DFT results

| Formula | Space group | System | Functional | Theoretical smallest direct gap [eV] |
|---|---|---|---|---|
| SrCu6F8 | R-3, rhombohedral | +0.75% isotropic strain within the (0001) plane | hybrid DFT (HSE06) | 1.973 |